DFT results

At the r2SCAN+SOC level, Mg<sub>2</sub>RuPt<sub>9</sub> (P4/mmm) shows an electronic DOS in a window of about ±0.4 eV centered on the Fermi energy of 0.895 states/eV per atom.
At the SCAN+rVV10 level, Ge2C (P21) shows an electronic DOS in a window of about ±0.4 eV centered on the Fermi energy of 0.103 states/eV per atom.